Simulation summary

Formula	System	Method	Remark	Areal density of Mg(film)–Ta(electrode) contacts [per nm²]	Minimum distance between Mg in the film and Ta in the electrode [Å]	Mean contact distance between the film's magnesium and the electrode's tantalum atoms [Å]
a shorted capacitor of wurtzite Zn0.67Mg0.33O (0001) between Ta-ended TaC(111) electrodes	8 cation planes thick, ordered alloy with zigzag chains of the rarer cation, rock-salt TaC strained to fit the film, single domain, at the interface that the polarization points away from	r²SCAN+rVV10	not checked against measurements; an interface reacted	11.0	3.18	3.29